Simulation summary

Formula, Symmetry, System, Functional, Remark, Result
ZnS, Pbam, partner: Ag(001), r2SCAN+rVV10, -, work of adhesion to Ag(001) by r2SCAN+rVV10 0.82 J/m²; wetting ratio with Ag(001) by r2SCAN+rVV10 0.32; energy of the interface with Ag(001) by r2SCAN+rVV10 1.00 J/m²
Cmce P(010) on Pnma CsPbBr3(010), -, -, r2SCAN+rVV10 with HSE06 band edges, -, valence offset (film less substrate) 0.784 eV; conduction offset (film less substrate) -0.490 eV
Ta2InBiY2O12, #13, -, r2SCAN, -, volume 12.6 Å³ per atom
Mo7VSc4B8C4, #38, -, r2SCAN, -, shear modulus 181 GPa; Young's modulus 442 GPa
"C (110) [Fd-3m]/BN (100) [F-43m], fit 2", -, -, r2SCAN+rVV10 with HSE06 band edges, -, valence offset (film less substrate) 1.74 eV; conduction offset (film less substrate) 1.26 eV
"GaN (100) [F-43m]/BP (100) [F-43m], fit 2", -, -, r2SCAN+rVV10 with HSE06 band edges, -, valence offset (film less substrate) -1.93 eV; conduction offset (film less substrate) -0.881 eV
SrV2O6 (100) [Pnma] on a C (110) [Fd-3m] substrate, -, -, r2SCAN+rVV10, -, shortest distance across 1.38 Å
monolayer MoSSe (Se side down) on VN(100), -, -, r2SCAN+rVV10, -, unrelaxed work of separation 0.583 J/m²; spacing 3.00 Å; work function of the contact 3.77 eV; change of vacuum level on adding the sheet 1.05 eV
Fm-3m VH2(110) on I-4 ZnAl2Te4(001), -, -, r2SCAN+rVV10 with HSE06 band edges, this method failed a lab check: a barrier's change between two metals on one substrate, electron barrier 1.09 eV; hole barrier 1.10 eV
Fm-3m TiN(100) on R-3m B6O(10-11), -, -, r2SCAN+rVV10, this method failed a lab check: work of separation, work of separation 2.24 J/m²
Pt3Mg on top of a-SiO2, -, -, r2SCAN, a learned potential made the glass, effective work function 4.02 eV; work function of the parted electrode 3.98 eV; unrelaxed work of separation 0.837 J/m²
CoTa3, #123, -, r2SCAN, -, density 15.31 g/cm³; energy above competing phases 79 meV/atom; cohesive energy 7.21 eV/atom; states at Fermi level 0.68 per eV per atom